Calculated properties

Compound	Symmetry	Method	V/N [Å^3/atom]
B20 RuGe	P213	PBEsol	14